DFT-PBEsol gives Nb$_{4}$Ir$_{4}$Ga$_{2}$BiSb (I$\bar{4}$, tetragonal) a hole mass (harmonic mean over directions) of 0.397 m_e, a shear modulus (Hill average) of 70.22 GPa, a Young's modulus (Hill average) of 187.1 GPa, an elastic constant C11 of 266.5 GPa and an elastic constant C12 of 146.9 GPa.